CuGaSn2O6 [R3] by DFT-LDA → average DOS within approximately ±0.4 eV of the Fermi level 0.617 states/eV per atom
Rh8Ru, (100)-oriented film, about 8 Å thick ({110} on the underlying cubic axes), with Au for the outermost Rh by PBEsol+DMFT → calculated energy band gap 0.0 eV
ZnTa2Ti2(010) surface [Fmmm], 8.7 Å film by DFT-LDA → average DOS within approximately ±0.2 eV of the Fermi level 1.387 states/eV per atom
HgBeS2(100) surface [Pna2_1], 6.4 Å film by HSE12s → calculated energy band gap 3.1 eV